Calculated properties

According to GGA-PBEsol, a (11-20)-oriented surface of Cs2PtC2 [No. 164] (11.2 Å film) has an ionization energy of 2.04 eV.
At the PET-OMat-S (machine-learned potential) level, a (110)-oriented surface of AgPdAl2 [No. 225] (6.6 Å film) shows a surface energy of 0.75 J/m².
According to GGA-PBE, a (010)-oriented surface of ordered PtGe0.5Si0.5 [No. 26] (6.1 Å film) has a density of states within about 0.2 eV of the Fermi level of 0.547 states/eV per atom.
According to GGA-PBEsol, Y2Sc3N5 [No. 12] has a lattice constant a of 10.85 Å, a lattice constant b of 3.280 Å and a lattice constant c of 8.044 Å.
At the GGA-PBEsol level, a (100)-oriented surface of TaW2Mo2 [No. 12] (12.9 Å film) shows a surface energy of 3.77 J/m².
At the GGA-PBE level, the (11-20) surface of MoRu [P-6m2] (6.8 Å film) shows a density of states within about 0.2 eV of the Fermi level of 1.197 states/eV per atom.
According to GGA-PBEsol, Si6Ge5C [No. 5] has a mean distance from Ge to its 4 nearest neighbours of 2.400 Å and a mean distance from C to its 4 nearest neighbours of 1.981 Å.
At the GGA-PBEsol level, a (110)-oriented surface of TiN (8.9 Å film) shows a density of states within about 0.2 eV of the Fermi level of 0.386 states/eV per atom.